crystal; system; method; remark; result
am-Al2O3 with a surface OH concentration of 7.2 per nm²; "Cl atom (in Cl3Hf; bonded to Hf; Cl-Hf 2.36 Å) of the adsorbed product of the step O-H* + HfCl4 → O-HfCl3* + HCl, coverage 0.90 per nm²"; HSE06 ΔSCF on r2SCAN+rVV10 geometries; "not checked against measurements; one small patch, and a learned potential made the glass; the surface is metastable, as it has a lower form; the product may have lower forms"; core-level Cl 2p3/2 binding-energy shift (relative to Cl bonded to Hf in gaseous HfCl4) -2.84 eV
pristine ruthenium (0001) substrate; Cl atom (bonded to 3 Ru of the surface) of reacted BCl3 (split into BCl2 (on Ru) and Cl (on Ru)), coverage 0.99 per nm²; RPBE ΔSCF on r2SCAN+rVV10 geometries; "not checked against measurements; other products may be lower"; core-level Cl 2p3/2 binding-energy shift (relative to Cl bonded to B in gaseous BCl3, after adding the adsorbate-free surface's work function) -3.04 eV
Mo(110) surface with a 1/2 ML (2×1) oxygen overlayer in threefold sites; "Cl atom (in Cl3Hf; bonded to Hf) of the adsorbed product of the step HfCl4 → HfCl3* + Cl*, coverage 0.89 per nm²"; RPBE ΔSCF on r2SCAN+rVV10 geometries; "not checked against measurements; the product may have lower forms"; core-level Cl 2p3/2 binding-energy shift (relative to Cl bonded to Hf in gaseous HfCl4, after adding the adsorbate-free surface's work function) -2.07 eV
hydroxylated monoclinic HfO2(001) surface (7.6 bridging OH/nm²); "Cl atom (in Cl3Hf; bonded to Hf, and to Hf of the surface; accepting an H bond from O) of the adsorbed product of the step O-H* + HfCl4 → O-HfCl3* + HCl, coverage 0.95 per nm²"; r2SCAN ΔSCF on r2SCAN+rVV10 geometries; "not checked against measurements; the product may have lower forms"; "core-level Cl 2p3/2 binding-energy shift (relative to Cl bonded to Hf in gaseous HfCl4) -1.95 eV; initial-state part of the Cl 2p3/2 shift (relative to Cl bonded to Hf in gaseous HfCl4) -0.74 eV; final-state (screening) part of the Cl 2p3/2 shift (relative to Cl bonded to Hf in gaseous HfCl4) -1.21 eV"
dried non-crystalline SiO2 with strained, surface-exposed Si and free OH at an areal density of 1.4 nm⁻²; Cl atom (bonded to Si of the surface) of reacted AlCl3 (split into AlCl2 (on O) and Cl (on Si)), coverage 0.69 per nm²; HSE06 ΔSCF on r2SCAN+rVV10 geometries; "not checked against measurements; one small patch, and a learned potential made the glass; the surface is metastable, as it has a lower form; other products may be lower"; core-level Cl 2p3/2 binding-energy shift (relative to Cl bonded to Al in gaseous AlCl3) -0.65 eV
dimerized Si(100) (2×1) with a monolayer of H, one on each dimer atom; "Cl atom (in ClMoO2; bonded to Mo) of the adsorbed product of the step Si-H* + MoO2Cl2 → Si-MoO2Cl* + HCl, coverage 0.85 per nm²"; PBEsol ΔSCF on r2SCAN+rVV10 geometries; "not checked against measurements; the product may have lower forms; less sure, as electrons probably drifted into a level that the hole pulls down"; core-level Cl 2p3/2 binding-energy shift (relative to Cl bonded to Mo in gaseous MoO2Cl2) -2.60 eV